According to r2SCAN on HSE06 geometries, C on O's site next to Y on Hf's site in monoclinic HfO2 [P21/c] (charge 0, spin 1/2, on the O site with 3 Hf at a mean 2.08 Å, about C1 symmetry, nucleus: Hf with 7 O at 2.05 to 2.22 Å, 3.09 Å from the atom with the most spin) (remark: the isotropic part lacks core polarization) has an A_iso(¹⁷⁷Hf) of 12.2 MHz and a ¹⁷⁷Hf anisotropic hyperfine parameter b (A∥ = a + 2b) of 0.80 MHz.